Calculated properties

Calculations on Pb$_2$SSe (No. 123) with r2SCAN yield a volume of 28 Å³ per atom.